Computed values

Crystal  System  Functional  Remark  Result
gaseous IrCp(CO)2  -  PBE0-D3(BJ)  -  d$_{min}$(Ir-C), central atom to ligand 1.841 Å; r$_{max}$(Ir–C), central atom to ligand 2.286 Å; intrinsic atomic orbital partial charge on the central iridium 0.62 e; q(Ir) of the central atom from Bader analysis 0.54 e
gaseous IrCp(CO)(CNMe)⁻  doublet, anion of: carbonyl(cyclopentadienyl)(methyl isocyanide)iridium  ωB97X-D3(BJ)  the ion is at best metastable  min. Ir-C distance (centre to ligand) 1.797 Å; center-to-ligand d$_{max}$(Ir–C) 2.390 Å; θ_C-Ir-C 91 deg; smallest C–Ir–Cp bond angle 126 deg; widest C-Ir-Cp bond angle 143 deg
gaseous IrCp(CO)(CNMe)  name: carbonyl(cyclopentadienyl)(methyl isocyanide)iridium  ωB97X-D3(BJ)  -  min. Ir-C distance (centre to ligand) 1.841 Å; center-to-ligand d$_{max}$(Ir–C) 2.295 Å; θ_C-Ir-C 88 deg; smallest C–Ir–Cp bond angle 134 deg; widest C-Ir-Cp bond angle 138 deg
gaseous Ir(MeCp)(cod)⁻  doublet, anion of: (1,5-cyclooctadiene)(methylcyclopentadienyl)iridium  ωB97X-D3(BJ)  the ion is at best metastable  min. Ir-C distance (centre to ligand) 2.094 Å; center-to-ligand d$_{max}$(Ir–C) 2.848 Å; MeCp-Ir-cod angle 176 degrees
gaseous Ir(EtCp)(CO)  name: carbonyl(ethylcyclopentadienyl)iridium  ωB97X-D3(BJ)  a ground state's spin is unsure  min. Ir-C distance (centre to ligand) 1.865 Å; center-to-ligand d$_{max}$(Ir–C) 2.267 Å; C-Ir-EtCp angle 140 degrees
gaseous IrMe(CO)3  name: tricarbonyl(methyl)iridium  ωB97X-D3(BJ)  -  min. Ir-C distance (centre to ligand) 1.911 Å; center-to-ligand d$_{max}$(Ir–C) 2.135 Å; smallest angle subtended at iridium by two bonded carbon atoms 85 deg; largest C–Ir–C bond angle 179 deg
gaseous IrCp(CO)(N2)  -  PBE0-D3(BJ)  -  d$_{min}$(Ir-C), central atom to ligand 1.835 Å; r$_{max}$(Ir–C), central atom to ligand 2.297 Å; r(Ir-N) between the central atom and the ligand 1.907 Å; intrinsic atomic orbital partial charge on the central iridium 0.62 e; q(Ir) of the central atom from Bader analysis 0.60 e
gaseous Ir(MeCp)2⁺  singlet, cation of: bis(methylcyclopentadienyl)iridium  ωB97X-D3(BJ)  -  min. Ir-C distance (centre to ligand) 2.171 Å; center-to-ligand d$_{max}$(Ir–C) 2.187 Å; MeCp-Ir-MeCp angle 179 degrees